{"compound": "zinc-blende InP", "space_group": "F-43m", "system": "Si on In's site next to a vacancy of In, charge -2, atom: Si with 4 P at 2.23 to 2.31 Å, part of the defect", "method": "PBEsol ΔSCF on r²SCAN geometries", "remark": "such values missed their lab check; one k-point can split like atoms by about 0.3 eV; the frozen core may make Si's shifts 10 to 20% too large", "ΔE_B(Si 2p) relative to Si_In (q = +1) [eV]": -0.87}
{"compound": "SiO₂/GaN (polar faces)", "system": "Si atom (bonded to 3 O at 1.60 to 1.97 Å and 1 Si at 2.39 Å; 0.9 Å from the defect's centre; 2.0 Å into the amorphous SiO2 from the interface at the N face (000-1) of GaN) at an O vacancy (charge 0; 2.7 Å into the amorphous SiO2 from the interface at the N face (000-1) of GaN) in a stack", "method": "r²SCAN ΔSCF on HSE06 geometries", "remark": "atoms' shifts narrowly missed their lab check; one small model of the interface; the frozen core made Si's shifts 12% too large in test molecules", "defect-induced shift in the Si 2p binding energy of the same atom [eV]": 0.01}
{"compound": "elemental silicon", "system": "Ni-S pair (Niᵢ–S_Si), charge +2, atom: Si with 3 Si at 2.35 to 2.36 Å and 1 S at 2.36 Å, 2.4 Å from the defect", "method": "r²SCAN ΔSCF", "remark": "such values missed their lab check; one k-point can split like atoms by about 0.3 eV; the frozen core may make Si's shifts 10 to 20% too large; less sure, as charge may have moved towards the hole", "ΔE_B(Si 2p) relative to the perfect crystal [eV]": 1.44, "ΔE_B(Si 2p) due to final-state effects (vs. the pristine host) [eV]": -0.06}
{"compound": "4H-SiC", "space_group": "P63mc", "system": "Pt on Si's site, 4H polytype, charge +2, on the Si site with 4 C at 1.89 to 1.90 Å, atom: Si with 4 C at 1.87 to 1.91 Å, 3.1 Å from the defect", "method": "r²SCAN ΔSCF", "remark": "such values missed their lab check; the frozen core may make Si's shifts 10 to 20% too large", "Si 2p BE shift referenced to the same crystallographic site in the pristine host [eV]": 0.76, "ΔE_B(Si 2p) relative to the perfect-crystal Si site average [eV]": 0.78, "initial-state Si 2p binding-energy shift with respect to the corresponding site in the pristine crystal [eV]": 0.83, "screening contribution to the Si 2p binding-energy shift with respect to the corresponding site in the pristine crystal [eV]": -0.07}
{"compound": "Si₃N₄ on (001) silicon", "system": "Si atom (bonded to 4 Si at 2.32 to 2.37 Å; 3.2 Å from the defect's centre; 7.9 Å into the Si from the other interface) at interstitial H (charge +1; 8.3 Å into the Si from the interface) in a stack", "method": "HSE06 ΔSCF", "remark": "atoms' shifts narrowly missed their lab check; one small model of the interface; the frozen core made Si's shifts 12% too large in test molecules", "Si 2p binding energy shift with respect to the average in the interior of defect-free silicon [eV]": 0.41}
{"compound": "a-HfO₂/a-SiO₂ between TiN(001) electrodes with 1.7 extra O atoms per nm²", "system": "Si atom (bonded to 3 O at 1.61 to 1.67 Å and 1 Si at 2.41 Å; 1.5 Å from the defect's centre; 4.2 Å into the amorphous SiO2 from the electrode's outer plane) at an O vacancy (4.1 Å into the amorphous SiO2 from the electrode's outer plane) in a stack", "method": "r²SCAN ΔSCF", "remark": "atoms' shifts narrowly missed their lab check; one small model of the interface; the stack has a lower, rebuilt form; the shift's zero is unsure by a few tenths of an eV; the frozen core made Si's shifts 12% too large in test molecules", "Si 2p binding energy shift with respect to the average in defect-free amorphous SiO₂ at 3–5.5 Å from the metal [eV]": -0.19}
{"compound": "a-SiO₂/r-SnO₂(101)", "system": "Si atom (bonded to 4 O at 1.60 to 1.61 Å; 5.2 Å into the amorphous SiO2 from the interface) in a stack", "method": "PBEsol ΔSCF on HSE06 geometries", "remark": "atoms' shifts narrowly missed their lab check; one small model of the interface; the frozen core made Si's shifts 12% too large in test molecules", "Si 2p chemical shift from the average binding energy in the bulk-like region of the amorphous SiO₂ [eV]": -0.10, "Si 2p binding energy shift without final-state screening, measured from the average line inside the amorphous SiO₂ [eV]": -0.12, "core-hole screening contribution to the Si 2p shift with respect to the average line in the interior of the amorphous SiO₂ [eV]": 0.02}
{"compound": "SiO₂ on (001) silicon (model 3)", "system": "Si atom (bonded to 2 O at 1.65 Å, 1 B at 1.98 Å and 1 Si at 2.41 Å; bonded to the added B; 0.5 Å into the amorphous SiO2 from the interface) at a Si dangling bond (backed by three Si, a centre of the Pb family) with B in place of the Si (charge 0; 1.2 Å into the Si from the interface) in a stack", "method": "HSE06 ΔSCF", "remark": "atoms' shifts narrowly missed their lab check; one small model of the interface; the frozen core made Si's shifts 12% too large in test molecules", "defect-induced shift in the Si 2p binding energy of the same atom [eV]": -0.03}
{"compound": "fully strained Si₀.₇₅Ge₀.₂₅ epilayer on (001)-oriented silicon", "system": "Si atom (bonded to 3 Si at 2.35 to 2.49 Å; 2.1 Å from the defect's centre; 7.5 Å into the Si0.75Ge0.25 from the other interface) at a Si vacancy (charge 0; 7.6 Å into the Si0.75Ge0.25 from the interface) in a stack", "method": "PBEsol ΔSCF on HSE06 geometries", "remark": "atoms' shifts narrowly missed their lab check; one small model of the interface; the frozen core made Si's shifts 12% too large in test molecules", "Si 2p binding energy shift referenced to the average in the interior of defect-free Si₀.₇₅Ge₀.₂₅ [eV]": -0.13, "Si 2p binding energy shift due to initial-state effects, relative to the line averaged over the Si₀.₇₅Ge₀.₂₅ interior before the defect is introduced [eV]": 0.29, "contribution of final-state effects to the silicon 2p XPS peak shift from the mean position inside the Si₀.₇₅Ge₀.₂₅ without the defect [eV]": -0.42}
{"compound": "bilayer of a-SiO₂ on top of a-InGaZnO₄", "system": "Si atom (bonded to 4 O at 1.61 to 1.67 Å; 4.1 Å from the defect's centre; 1.2 Å into the amorphous SiO2 from the interface) at an O vacancy with added N (charge +5; 0.9 Å into the amorphous InGaZnO4 from the interface) in a stack", "method": "HSE06 ΔSCF", "remark": "atoms' shifts narrowly missed their lab check; one small model of the interface; includes a wider rearrangement of the stack; an unsure alignment; atoms move off their sites; the frozen core made Si's shifts 12% too large in test molecules", "defect-induced shift in the Si 2p binding energy of the same atom [eV]": 1.45}
{"compound": "nitrided SiO2 on 4H-SiC(11-20)", "system": "Si atom (bonded to 4 C at 1.88 to 1.90 Å; 4.2 Å from the defect's centre; 6.8 Å into the 4H-SiC from the other interface) at interstitial H (charge +1; 7.3 Å into the 4H-SiC from the interface) in a stack", "method": "r²SCAN ΔSCF on HSE06 geometries", "remark": "atoms' shifts narrowly missed their lab check; one small model of the interface; the frozen core made Si's shifts 12% too large in test molecules", "defect-induced shift in the Si 2p binding energy of the same atom [eV]": 0.38}
{"compound": "ZrO2/SiO2 on Si(001)", "system": "Si atom (bonded to 1 H at 1.60 Å and 3 Si at 2.33 to 2.35 Å; bonded to the added H; 6.9 Å into the Si from the Si/SiO2 interface at the channel's lower face) at interstitial H (charge +1; 7.8 Å into the Si from the Si/SiO2 interface at the channel's lower face) in a stack", "method": "HSE06 ΔSCF", "remark": "atoms' shifts narrowly missed their lab check; one small model of the interface; the frozen core made Si's shifts 12% too large in test molecules", "defect-induced shift in the Si 2p binding energy of the same atom [eV]": 1.04}
{"compound": "zirconium(IV) silicate", "space_group": "I4₁/amd, tetragonal", "system": "vacancy-La pair (V_O–La_Zr), charge -1, atom: Si with 3 O at 1.67 to 1.69 Å, 1.5 Å from the defect", "method": "HSE06 ΔSCF on r²SCAN geometries", "remark": "such values missed their lab check; the frozen core may make Si's shifts 10 to 20% too large", "ΔE_B(Si 2p) relative to the perfect crystal [eV]": -1.53}
{"compound": "Si₃N₄ capped with SiO₂", "system": "Si atom (bonded to 4 N at 1.70 to 1.75 Å; 2.8 Å from the defect's centre; 6.2 Å into the amorphous Si3N4 from the other interface) at interstitial Si (charge +2; 6.8 Å into the amorphous Si3N4 from the interface) in a stack", "method": "HSE06 ΔSCF", "remark": "atoms' shifts narrowly missed their lab check; one small model of the interface; includes a wider rearrangement of the stack; a bond of the stack has broken; the frozen core made Si's shifts 12% too large in test molecules; not converged with the cell's size", "Si 2p binding energy shift relative to the average inside the defect-free amorphous Si₃N₄ [eV]": 0.31}
{"compound": "monoclinic HfO2(001) on amorphous SiO2", "system": "Si atom (bonded to 1 F at 1.57 Å and 3 O at 1.61 to 1.67 Å; bonded to the added F; 1.4 Å into the amorphous SiO2 from the interface) at an O vacancy with added 2 F (charge 0; 0.1 Å into the amorphous SiO2 from the interface) in a stack", "method": "r²SCAN ΔSCF on HSE06 geometries", "remark": "atoms' shifts narrowly missed their lab check; one small model of the interface; atoms move off their sites; the frozen core made Si's shifts 12% too large in test molecules", "Si 2p binding energy shift relative to the average inside the defect-free amorphous SiO₂ [eV]": 0.31}